Computed values

## TeS [C2, #5]
GW (G₀W₀@HSE06) results
computed band gap: 1.48 eV

## Ti5As2S [Pbam]
PET-MAD-S 1.6 (machine-learned potential) results
bulk modulus: 137 GPa

## cinnabar-type HgTe, Zr-for-Hg substitution (Zr<sub>Hg</sub>), 1/12 substitution
PBEsol results
computed gap between filled and empty levels: 0.000 eV

## Hf<sub>4</sub>S(001) surface [P2/c, #13], film thickness 11.4 Å
LDA results
work function: 3.48 eV

## In<sub>2</sub>Se(10-11) surface [P-3m1, #164], film thickness 8.9 Å
r2SCAN results
surface energy: 0.32 J/m²

## ZrSHCl [R3m, #160]
PET-OMat-S+D3(BJ) (machine-learned potential) results
remark: without LO-TO splitting
top optical phonon: 1355 cm⁻¹

## ReFeP(010) surface [Pnma, #62], film thickness 3.7 Å
r2SCAN results
remark: doubtful: it includes the strain energy of another functional's geometry
surface energy: 1.97 J/m²

## Ti<sub>5</sub>Ru<sub>6</sub>Al [Immm, #71], neutral missing Ti atom (v<sub>Ti</sub>) (site 1 of 3), supercell size: 24 atoms
AM05 results
density of states within about 0.4 eV of the Fermi level: 0.619 states/eV per atom

## LiAgSO<sub>4</sub> [I-4, #82]
PBEsol results
static permittivity: 5.8

## Ti<sub>2</sub>Pt<sub>3</sub>Ni<sub>3</sub> [Pmmm, #47], Mn-for-Ti substitution (Mn<sub>Ti</sub>), 1/8 substitution
PBEsol results
density of states within about 0.4 eV of the Fermi level: 0.453 states/eV per atom
spin polarisation near the Fermi level: 5.57 %
net spin moment of the cell: 4.964 μB
largest spin moment on one atom: 3.826 μB

## pyrite-type GeN<sub>2</sub>, Bi-for-Ge substitution (Bi<sub>Ge</sub>), 1/8 substitution
PBEsol results
substitution energy: 4.71 eV

## hexagonal WSi<sub>2</sub> [P6<sub>2</sub>22, #180], Ti-for-Si substitution (Ti<sub>Si</sub>), 1/18 substitution
optB86b-vdW results
remark: doubtful: it includes the strain energy of another functional's geometry
substitution energy: 0.09 eV